Relaxed structures from a DFT study of these cases:
- an O vacancy with added Cl near the interface of SiO2 on Si(001) (model 2)
- an O vacancy near the interface of SiO2 on Si(001) (model 2)

They can include metastable forms and reference structures, such as a clean host or a free molecule. Learned potentials proposed many of the starting structures, and made any amorphous part.

A periodic cell (ClH6O83Si167, net moment 1 μB), relaxed in HSE06:
257
Lattice="12.1738 0 0 0 12.1738 0 0.0833 -0.0539 29.9199" pbc="T T T"
H 12.094 8.169 0.071
Si 9.046 6.947 0.227
Si 7.023 10.752 0.544
Si 4.095 5.256 0.689
O 7.832 7.928 0.685
Si 0.926 0.41 0.834
O 8.596 5.574 0.951
Si 10.051 3.016 1.126
O 3.87 6.804 1.087
Si 11.14 7.753 1.111
H 3.516 1.23 1.169
Si 4.902 1.76 1.248
Si 0.01 4.104 1.245
O 2.036 11.43 1.168
Si 10.904 11.643 1.275
O 2.975 9.101 1.906
Si 7.304 8.848 1.953
Si 6.145 0.051 2.222
Si 1.124 2.338 2.308
Si 8.727 4.597 2.257
Si 4.732 3.762 2.386
Si 3.533 7.656 2.435
Si 9.917 1.147 2.5
Si 12.039 6.073 2.485
Si 10.983 9.655 2.479
Si 2.505 10.565 2.471
Si 6.731 4.271 3.55
Si 5.581 8.006 3.52
Si 7.923 0.657 3.646
Si 9.021 9.19 3.63
Si 4.351 11.493 3.621
Si 2.949 3.002 3.686
Si 1.786 6.676 3.715
Si 10.264 5.461 3.841
Si 0.626 10.219 3.838
Si 11.643 1.811 3.885
Si 6.123 6.126 4.903
Si 3.672 1.159 4.977
Si 7.3 2.472 4.995
Si 4.932 9.714 5.025
Si 8.483 10.991 5.027
Si 2.382 4.833 5.053
Si 9.628 7.353 5.053
Si 0.041 12.103 5.135
Si 10.964 3.652 5.165
Si 1.213 8.427 5.176
Si 5.48 1.822 6.35
Si 4.283 5.47 6.306
Si 1.89 0.554 6.417
Si 9.104 3.023 6.425
Si 7.849 6.698 6.409
Si 11.493 7.881 6.435
Si 3.097 9.088 6.405
Si 6.696 10.352 6.41
Si 10.328 11.534 6.406
Si 0.612 4.263 6.488
Si 6.087 0.004 7.736
Si 4.873 3.648 7.712
Si 3.672 7.261 7.737
Si 9.731 1.186 7.763
Si 1.245 2.388 7.766
Si 8.491 4.859 7.758
Si 12.135 6.081 7.814
Si 7.271 8.523 7.769
Si 10.934 9.722 7.778
Si 2.478 10.912 7.773
Si 7.91 0.571 9.104
Si 11.582 1.763 9.111
Si 3.062 3.022 9.11
Si 6.679 4.235 9.117
Si 10.311 5.439 9.14
Si 1.829 6.703 9.111
Si 5.455 7.9 9.124
Si 9.106 9.111 9.116
Si 0.617 10.32 9.11
Si 4.287 11.562 9.116
Si 2.437 4.861 10.442
Si 3.657 1.188 10.49
Si 7.27 2.373 10.455
Si 10.943 3.582 10.453
Si 6.086 6.081 10.466
Si 9.713 7.294 10.462
Si 1.222 8.52 10.495
Si 4.869 9.742 10.474
Si 8.531 10.938 10.48
Si 12.194 12.12 10.504
Si 9.11 2.93 11.784
Si 0.605 4.232 11.774
Si 4.261 5.463 11.808
Si 7.902 6.714 11.826
Si 11.531 7.9 11.816
Si 3.044 9.177 11.847
Si 6.701 10.347 11.816
Si 1.852 0.545 11.875
Si 5.468 1.779 11.865
Si 10.368 11.488 11.863
Si 8.488 4.796 13.039
Si 1.254 2.429 13.131
Si 12.122 6.049 13.109
Si 3.686 7.327 13.115
Si 9.72 1.127 13.2
Si 4.873 3.642 13.182
Si 7.353 8.582 13.197
Si 6.033 12.099 13.229
Si 10.966 9.669 13.277
Si 2.423 10.915 13.342
Si 1.799 6.744 14.349
Si 11.608 1.803 14.444
Si 10.26 5.364 14.409
Si 3.055 3.031 14.531
Si 6.741 4.248 14.485
Si 5.517 7.947 14.48
Si 7.872 0.479 14.556
Si 9.14 9.122 14.682
Si 0.577 10.259 14.719
Si 4.275 11.481 14.723
Si 2.496 5.003 15.682
Si 7.409 2.415 15.784
Si 10.974 3.598 15.805
Si 6.366 6.186 15.764
Si 9.418 7.045 15.811
Si 12.108 0.055 15.903
Si 3.69 1.256 15.96
Si 1.134 8.291 15.998
Si 4.841 9.544 16.088
Si 8.476 10.941 16.115
O 7.884 6.615 16.388
Si 0.468 4.805 16.917
Si 4.231 6.043 16.968
Si 9.338 2.539 17.149
Si 11.541 6.988 17.062
Si 10.097 0.225 17.168
Si 1.819 0.575 17.171
Si 5.615 1.971 17.173
Si 3.2 8.216 17.303
Si 6.726 9.939 17.506
O 5.409 3.329 18.044
H 2.183 11.565 17.995
O 6.16 0.855 18.213
O 9.074 3.244 18.627
Si 4.32 4.39 18.589
O 11.335 7.431 18.632
O 2.94 3.502 18.71
O 10.505 9.943 18.73
Si 1.404 4.017 18.88
O 2.998 8.545 18.909
Si 6.038 11.614 18.971
Si 10.651 11.488 19.224
Si 7.291 8.4 19.326
O 8.876 7.989 19.389
Si 10.415 8.489 19.425
O 6.324 7.078 19.452
O 4.533 11.513 19.559
O 0.558 2.998 19.789
O 12.15 11.775 19.793
O 4.834 4.944 20.02
Cl 1.656 5.716 19.961
Si 8.922 3.064 20.23
O 7.039 11.587 20.242
Si 3.019 8.398 20.529
O 9.648 11.799 20.462
O 8.048 1.759 20.558
Si 5.405 6.345 20.594
H 7.008 9.172 20.553
O 2.371 0.054 20.798
O 10.372 2.809 20.874
O 11.06 8.709 20.882
Si 3.728 11.357 20.945
Si 8.227 0.21 20.974
O 8.238 4.342 20.954
O 4.153 7.311 20.976
Si 0.797 -0.017 21.142
O 1.529 8.144 21.123
Si 11.939 2.797 21.186
O 3.441 9.799 21.184
O 0.25 1.373 21.753
Si 12.225 8.025 21.771
O 6.337 5.927 21.86
O 11.728 6.497 21.884
O 4.605 11.84 22.204
O 12.231 3.929 22.276
Si 7.346 4.719 22.266
O 0.628 11.035 22.267
H 8.141 0.036 22.423
O 6.565 3.379 22.745
Si 11.996 5.356 22.976
O 12.195 8.738 23.226
O 8.258 5.184 23.527
Si 12.195 10.319 23.564
O 1.152 5.797 23.75
Si 4.612 0.042 23.768
O 4.944 1.608 23.838
O 10.698 10.884 23.796
O 10.8 5.346 24.042
Si 6.111 2.663 24.122
O 3.16 11.912 24.405
Si 9.409 4.815 24.613
O 5.722 11.408 24.601
O 9.556 3.209 24.775
O 8.212 10.673 24.804
O 7.337 1.888 24.854
O 0.949 10.59 24.863
O 3.237 5.231 25.032
O 5.598 6.392 24.969
O 6.335 8.903 24.971
O 5.515 3.796 25.09
Si 9.723 11.149 25.054
Si 1.655 5.415 25.218
O 9.651 0.58 25.299
Si 6.727 10.418 25.358
Si 8.828 1.958 25.486
Si 4.746 5.131 25.512
Si 2.38 11.02 25.49
O 0.976 3.994 25.638
Si 6.032 7.634 25.902
O 3.265 9.73 25.896
O 9.14 5.506 26.054
O 1.284 6.63 26.223
O 10.33 10.204 26.214
O 2.904 2.475 26.587
Si 1.372 2.93 26.798
O 7.342 7.274 26.773
O 0.443 1.581 26.852
O 4.825 7.942 26.926
O 2.153 11.803 26.881
O 6.647 10.575 26.984
O 8.749 2.271 27.065
O 4.731 5.181 27.127
H 3.616 2.655 27.205
Si 8.249 6.047 27.291
Si 3.703 9.026 27.294
O 12.012 8.518 27.507
Si 1.083 7.446 27.607
Si 11.13 9.894 27.571
Si 0.903 0.25 27.686
O 7.29 4.83 27.781
O 12.017 11.22 27.857
O 2.411 8.316 27.951
O 5.415 2.931 28.104
O 1.138 3.713 28.173
Si 5.758 4.522 28.168
O 5.484 0.31 28.292
O 4.401 10.076 28.322
Si 5.815 10.886 28.366
O 9.276 0.182 28.527
O 9.133 6.593 28.538
Si 8.857 1.744 28.57
O 0.908 6.297 28.753
O 9.999 9.816 28.751
Si 5.844 1.687 29.066
O 1.269 0.741 29.187
O 7.435 1.827 29.324
Si 1.294 4.808 29.325
O 9.852 2.667 29.44
O 5.469 5.13 29.625
Si 9.388 11.109 29.592
O 2.856 4.743 29.796

A periodic cell (ClH6O83Si167, net moment 1 μB), relaxed in HSE06:
257
Lattice="12.1738 0 0 0 12.1738 0 0.0833 -0.0539 29.9199" pbc="T T T"
H 12.093 8.159 0.072
Si 9.046 6.938 0.236
Si 7.027 10.74 0.55
Si 4.107 5.247 0.686
O 7.831 7.918 0.693
Si 0.933 0.398 0.831
O 8.595 5.564 0.956
Si 10.055 3.004 1.112
O 3.888 6.795 1.089
Si 11.143 7.743 1.115
H 3.525 1.221 1.166
Si 4.912 1.75 1.244
Si 0.014 4.094 1.236
O 2.044 11.421 1.167
Si 10.911 11.632 1.279
O 2.987 9.093 1.905
Si 7.308 8.84 1.96
Si 6.152 0.043 2.225
Si 1.13 2.33 2.302
Si 8.734 4.582 2.257
Si 4.741 3.752 2.383
Si 3.543 7.647 2.435
Si 9.923 1.141 2.496
Si 12.046 6.061 2.483
Si 10.99 9.645 2.484
Si 2.514 10.556 2.47
Si 5.588 7.999 3.527
Si 7.931 0.652 3.647
Si 6.738 4.262 3.551
Si 9.028 9.182 3.634
Si 4.357 11.487 3.624
Si 2.956 2.995 3.683
Si 1.793 6.668 3.714
Si 10.272 5.45 3.84
Si 0.637 10.21 3.838
Si 11.65 1.806 3.881
Si 6.131 6.118 4.906
Si 3.68 1.155 4.978
Si 7.309 2.467 5
Si 4.938 9.708 5.03
Si 8.491 10.986 5.027
Si 2.391 4.827 5.054
Si 9.636 7.344 5.055
Si 0.05 12.097 5.13
Si 10.974 3.645 5.167
Si 1.222 8.418 5.178
Si 4.291 5.466 6.311
Si 1.896 0.552 6.416
Si 5.487 1.818 6.354
Si 9.114 3.021 6.43
Si 7.856 6.693 6.412
Si 11.5 7.876 6.438
Si 3.103 9.081 6.409
Si 6.705 10.351 6.413
Si 10.34 11.527 6.402
Si 0.62 4.259 6.49
Si 6.095 0.002 7.741
Si 4.883 3.645 7.718
Si 3.68 7.257 7.746
Si 9.747 1.178 7.756
Si 1.255 2.386 7.77
Si 8.503 4.861 7.765
Si 12.144 6.077 7.819
Si 7.279 8.52 7.771
Si 10.939 9.718 7.781
Si 2.481 10.909 7.77
Si 7.932 0.566 9.099
Si 11.59 1.763 9.112
Si 3.071 3.022 9.116
Si 6.692 4.233 9.121
Si 1.835 6.7 9.121
Si 5.465 7.903 9.13
Si 9.11 9.107 9.122
Si 0.622 10.32 9.111
Si 4.286 11.562 9.114
Si 10.322 5.445 9.153
Si 7.305 2.368 10.447
Si 3.665 1.186 10.493
Si 10.949 3.58 10.456
Si 2.445 4.858 10.454
Si 6.101 6.083 10.469
Si 9.729 7.303 10.482
Si 1.226 8.523 10.5
Si 4.863 9.748 10.476
Si 8.531 10.933 10.484
Si 12.199 12.121 10.505
Si 5.506 1.762 11.837
Si 9.127 2.934 11.803
Si 0.606 4.224 11.78
Si 4.279 5.464 11.808
Si 7.915 6.712 11.84
Si 11.546 7.923 11.845
Si 6.688 10.362 11.818
Si 1.854 0.551 11.88
Si 3.042 9.179 11.855
Si 10.37 11.49 11.861
Si 1.246 2.426 13.148
Si 4.934 3.623 13.133
Si 8.512 4.802 13.072
Si 12.121 6.047 13.109
Si 3.684 7.327 13.12
Si 9.726 1.116 13.207
Si 7.333 8.591 13.181
Si 10.984 9.708 13.309
Si 6.038 12.11 13.253
Si 2.423 10.924 13.351
Si 1.8 6.707 14.348
Si 10.28 5.401 14.448
Si 11.597 1.791 14.473
Si 3.12 3.006 14.456
Si 6.753 4.246 14.497
Si 5.509 7.953 14.487
Si 7.878 0.502 14.582
Si 9.107 9.176 14.649
Si 4.265 11.494 14.738
Si 0.592 10.315 14.777
Si 2.62 4.962 15.61
Si 7.424 2.432 15.827
Si 10.981 3.612 15.803
Si 6.344 6.186 15.771
Si 9.356 7.108 15.766
Si 12.158 0.127 16.033
Si 3.67 1.275 15.956
Si 1.16 8.277 15.966
Si 4.853 9.562 16.095
Si 8.481 10.97 16.143
O 7.855 6.653 16.379
Si 0.799 4.22 16.796
Si 4.239 6.013 16.999
Si 11.297 7.571 17.083
Si 5.583 1.994 17.168
Si 9.36 2.582 17.193
Si 10.107 0.23 17.261
Si 3.219 8.19 17.266
Si 1.831 0.817 17.373
Si 6.73 9.976 17.534
O 5.353 3.349 18.039
O 11.015 8.864 18.041
H 2.223 11.778 18.14
O 6.031 0.86 18.229
Si 1.531 2.904 18.506
Cl 11.561 6.082 18.549
O 9.095 3.355 18.637
Si 4.292 4.389 18.677
O 3.013 8.495 18.868
O 2.943 3.551 19.02
Si 6.045 11.64 19.026
O 8.863 7.911 19.317
Si 7.291 8.405 19.307
Si 10.186 8.84 19.434
O 6.316 7.1 19.462
Si 10.424 11.755 19.491
O 9.657 10.335 19.61
O 4.559 11.402 19.635
O 0.486 2.978 19.745
O 12.011 11.72 19.881
O 4.885 4.958 20.069
Si 8.896 3.282 20.246
O 7.1 11.784 20.251
Si 2.984 8.32 20.478
H 7.068 9.203 20.535
O 7.828 2.115 20.571
Si 5.428 6.373 20.626
O 9.659 0.383 20.668
O 11.174 8.563 20.651
O 2.318 0.052 20.758
O 10.333 3.018 20.93
Si 8.095 0.598 21.047
O 8.259 4.583 20.978
O 4.16 7.32 20.971
O 1.537 7.8 20.958
Si 3.639 11.291 20.952
Si 0.747 -0.014 21.161
Si 11.911 2.822 21.161
O 3.206 9.757 21.158
Si 0.07 7.878 21.627
O 0.179 1.379 21.732
O 11.693 6.384 21.829
O 6.321 6.019 21.933
O 4.511 11.716 22.232
O 0.172 3.891 22.273
Si 7.358 4.825 22.315
O 0.657 11.068 22.316
H 7.905 0.409 22.486
O 6.6 3.457 22.768
Si 12.016 5.3 22.963
O 0.069 8.682 23.04
Si 12.219 10.226 23.525
O 8.264 5.25 23.594
O 4.986 1.572 23.726
O 1.145 5.81 23.745
Si 4.596 0.012 23.767
O 10.711 10.755 23.795
O 10.826 5.278 24.035
Si 6.111 2.658 24.089
O 3.152 11.925 24.446
Si 9.427 4.798 24.631
O 5.716 11.39 24.599
O 7.322 1.876 24.842
O 9.535 3.186 24.755
O 0.984 10.444 24.833
O 8.207 10.633 24.779
O 3.226 5.246 25.04
O 5.611 6.35 24.972
O 6.324 8.876 24.966
Si 9.723 11.1 25.028
O 5.449 3.739 25.077
O 9.647 0.541 25.227
Si 1.643 5.417 25.213
Si 6.723 10.392 25.347
Si 8.824 1.92 25.455
Si 4.734 5.102 25.508
Si 2.377 10.968 25.483
O 0.98 3.987 25.632
Si 6.044 7.601 25.895
O 3.31 9.713 25.894
O 9.199 5.472 26.089
O 1.259 6.627 26.22
O 10.31 10.19 26.227
O 2.899 2.436 26.583
O 7.37 7.246 26.745
Si 1.374 2.917 26.791
O 0.439 1.572 26.851
O 4.846 7.907 26.933
O 2.103 11.744 26.868
O 8.767 2.214 27.039
O 6.654 10.555 26.975
O 4.73 5.15 27.123
H 3.62 2.655 27.178
Si 8.269 6.025 27.293
Si 3.726 8.999 27.292
O 12.015 8.518 27.517
Si 1.083 7.442 27.607
Si 11.116 9.884 27.581
Si 0.886 0.233 27.683
O 7.296 4.811 27.768
O 2.421 8.302 27.937
O 11.981 11.223 27.869
O 5.421 2.912 28.1
O 1.154 3.709 28.165
Si 5.764 4.502 28.162
O 5.491 0.289 28.288
O 4.42 10.046 28.326
Si 5.829 10.866 28.362
O 9.279 0.156 28.532
O 9.132 6.582 28.549
Si 8.865 1.719 28.556
O 0.916 6.292 28.753
O 9.991 9.791 28.765
Si 5.85 1.668 29.059
O 1.273 0.722 29.18
O 7.442 1.813 29.307
Si 1.303 4.802 29.321
O 9.855 2.652 29.424
O 5.478 5.117 29.617
Si 9.39 11.09 29.604
O 2.864 4.739 29.797

A periodic cell (ClH6O83Si167, charge -1), relaxed in HSE06:
257
Lattice="12.1738 0 0 0 12.1738 0 0.0833 -0.0539 29.9199" pbc="T T T"
H 12.095 8.168 0.073
Si 9.046 6.94 0.216
Si 7.023 10.745 0.553
Si 4.103 5.248 0.681
O 7.833 7.92 0.683
Si 0.929 0.403 0.834
O 8.601 5.565 0.939
Si 10.052 3.008 1.12
O 3.871 6.794 1.084
Si 11.138 7.748 1.109
H 3.524 1.228 1.156
Si 4.911 1.756 1.244
O 2.038 11.424 1.17
Si 0.01 4.099 1.25
Si 10.905 11.639 1.28
O 2.978 9.096 1.904
Si 7.306 8.838 1.954
Si 6.147 0.047 2.228
Si 1.125 2.332 2.31
Si 8.729 4.593 2.252
Si 4.735 3.757 2.382
Si 3.534 7.649 2.433
Si 9.918 1.145 2.502
Si 12.038 6.071 2.487
Si 10.982 9.649 2.482
Si 2.507 10.559 2.473
Si 6.733 4.271 3.549
Si 5.58 8.001 3.521
Si 9.02 9.187 3.633
Si 4.35 11.492 3.625
Si 7.925 0.657 3.651
Si 2.952 3.001 3.686
Si 1.785 6.676 3.717
Si 10.261 5.46 3.841
Si 0.627 10.217 3.84
Si 11.643 1.81 3.889
Si 6.122 6.124 4.906
Si 3.673 1.159 4.981
Si 7.301 2.474 5
Si 4.931 9.712 5.027
Si 8.483 10.991 5.03
Si 2.381 4.833 5.056
Si 9.626 7.351 5.058
Si 0.041 12.101 5.138
Si 10.964 3.653 5.169
Si 1.212 8.426 5.18
Si 4.28 5.473 6.312
Si 1.889 0.557 6.422
Si 5.479 1.824 6.356
Si 9.104 3.028 6.433
Si 7.846 6.7 6.414
Si 11.49 7.884 6.441
Si 3.095 9.09 6.409
Si 6.695 10.354 6.413
Si 10.328 11.536 6.412
Si 0.61 4.266 6.492
Si 6.085 0.005 7.742
Si 4.87 3.652 7.718
Si 3.669 7.266 7.745
Si 9.73 1.189 7.768
Si 1.244 2.391 7.772
Si 8.49 4.867 7.769
Si 12.134 6.085 7.821
Si 7.269 8.527 7.774
Si 10.93 9.725 7.787
Si 2.476 10.915 7.779
Si 7.91 0.574 9.11
Si 11.58 1.77 9.119
Si 3.058 3.027 9.119
Si 6.674 4.244 9.124
Si 1.825 6.711 9.121
Si 5.451 7.912 9.13
Si 9.099 9.116 9.126
Si 0.615 10.326 9.117
Si 4.284 11.566 9.125
Si 10.311 5.453 9.153
Si 3.652 1.191 10.5
Si 7.266 2.378 10.455
Si 10.941 3.592 10.46
Si 2.434 4.868 10.45
Si 6.082 6.095 10.47
Si 9.718 7.309 10.482
Si 1.219 8.53 10.509
Si 4.862 9.749 10.49
Si 8.522 10.941 10.492
Si 12.188 12.126 10.512
Si 9.104 2.938 11.782
Si 0.601 4.246 11.784
Si 4.258 5.483 11.813
Si 7.898 6.723 11.833
Si 11.535 7.924 11.846
Si 6.689 10.361 11.837
Si 1.844 0.552 11.887
Si 5.466 1.79 11.869
Si 3.038 9.185 11.867
Si 10.363 11.488 11.872
Si 8.483 4.801 13.04
Si 1.243 2.44 13.137
Si 12.118 6.062 13.126
Si 3.676 7.335 13.14
Si 9.709 1.13 13.192
Si 4.878 3.661 13.175
Si 7.351 8.59 13.207
Si 10.977 9.698 13.321
Si 6.014 12.118 13.253
Si 2.412 10.925 13.364
Si 11.584 1.81 14.435
Si 10.253 5.364 14.408
Si 1.787 6.755 14.384
Si 3.057 3.065 14.513
Si 6.741 4.255 14.489
Si 5.517 7.955 14.49
Si 7.868 0.489 14.564
Si 9.139 9.121 14.698
Si 4.249 11.515 14.75
Si 0.588 10.283 14.789
Si 2.484 5.007 15.705
Si 7.407 2.419 15.799
Si 11.015 3.62 15.793
Si 6.353 6.186 15.78
Si 9.421 7.039 15.824
Si 12.139 0.122 15.944
Si 3.652 1.309 15.967
Si 1.123 8.281 16.06
Si 4.82 9.561 16.082
Si 8.477 10.951 16.123
O 7.879 6.618 16.389
Si 0.517 4.764 17.027
Si 4.229 6.048 16.99
Si 9.361 2.567 17.127
Si 11.523 6.924 17.109
Si 10.102 0.241 17.172
Si 5.588 2.019 17.177
Si 1.71 1.006 17.271
Si 3.211 8.217 17.324
Si 6.698 9.97 17.497
O 5.438 3.407 18.005
O 6.066 0.894 18.244
H 2.083 12.129 18.25
Si 1.436 3.124 18.417
O 9.105 3.271 18.613
Si 4.277 4.395 18.601
O 11.185 7.38 18.646
O 10.5 9.93 18.742
O 3.01 3.389 18.767
O 3.143 8.708 18.899
Cl 1.786 6.072 18.977
Si 6.006 11.636 18.971
Si 10.649 11.476 19.223
Si 7.201 8.43 19.335
O 6.297 7.064 19.444
Si 10.348 8.485 19.448
O 8.788 8.07 19.477
O 4.523 11.467 19.596
O 0.648 2.976 19.826
O 12.149 11.751 19.8
O 4.817 4.916 20.04
Si 8.971 3.088 20.215
O 7.038 11.626 20.221
O 8.107 1.776 20.546
Si 3.02 8.372 20.489
H 6.825 9.199 20.541
O 9.651 11.781 20.469
Si 5.384 6.322 20.586
O 2.368 0.016 20.849
O 10.426 2.865 20.857
O 11.028 8.66 20.897
Si 8.236 0.223 20.957
O 8.26 4.346 20.956
O 4.136 7.284 20.974
O 1.517 8.113 21.035
Si 3.717 11.299 20.977
Si 11.995 2.78 21.175
O 3.415 9.751 21.244
Si 0.786 12.124 21.156
Si 0.067 7.962 21.708
O 0.226 1.333 21.767
O 11.807 6.412 21.797
O 6.333 5.913 21.852
Si 7.344 4.707 22.25
O 4.612 11.796 22.227
O 0.133 3.872 22.308
O 0.603 10.99 22.268
H 8.131 0.053 22.408
O 6.567 3.358 22.726
Si 12.027 5.316 22.94
O 12.22 8.657 23.185
O 8.236 5.16 23.536
Si 12.195 10.232 23.545
Si 4.609 0.022 23.778
O 4.948 1.589 23.843
O 1.142 5.793 23.766
O 10.697 10.789 23.806
O 10.791 5.332 23.972
Si 6.117 2.648 24.105
O 3.152 11.894 24.413
Si 9.419 4.799 24.584
O 5.715 11.406 24.638
O 7.349 1.881 24.841
O 9.576 3.193 24.763
O 0.955 10.512 24.848
O 8.207 10.653 24.814
O 3.228 5.196 25.045
O 5.575 6.388 24.959
O 6.323 8.894 24.978
Si 9.726 11.116 25.048
O 5.522 3.784 25.075
Si 1.647 5.398 25.224
O 9.663 0.554 25.262
Si 6.724 10.405 25.37
Si 8.846 1.938 25.461
Si 4.745 5.112 25.5
Si 2.37 10.981 25.478
O 0.966 3.98 25.653
Si 6.027 7.618 25.898
O 3.276 9.709 25.901
O 9.166 5.489 26.038
O 1.289 6.613 26.238
O 10.318 10.194 26.237
O 2.887 2.438 26.62
O 7.348 7.245 26.747
Si 1.359 2.914 26.81
O 0.43 1.564 26.86
O 4.837 7.927 26.945
O 2.127 11.768 26.866
O 8.775 2.239 27.046
O 6.655 10.552 27.001
O 4.744 5.165 27.117
H 3.608 2.678 27.206
Si 8.265 6.027 27.269
Si 3.71 9.011 27.301
O 12.014 8.505 27.517
Si 1.087 7.435 27.616
Si 11.126 9.879 27.585
Si 0.898 0.23 27.686
O 7.305 4.811 27.769
O 12.008 11.206 27.877
O 2.416 8.305 27.958
O 5.422 2.922 28.101
O 1.122 3.702 28.184
Si 5.771 4.511 28.159
O 5.487 0.298 28.294
O 4.402 10.065 28.331
Si 5.818 10.874 28.375
O 9.28 0.163 28.528
O 9.134 6.585 28.526
Si 8.869 1.728 28.557
O 0.911 6.289 28.765
O 9.999 9.796 28.77
Si 5.851 1.678 29.06
O 1.277 0.725 29.184
O 7.444 1.819 29.305
Si 1.296 4.798 29.332
O 9.859 2.653 29.433
O 5.477 5.126 29.614
Si 9.389 11.096 29.602
O 2.864 4.731 29.786
